Simulation summary

[HSE06] IrSbP (P2₁/c, No. 14): theoretical least direct gap = 1.52 eV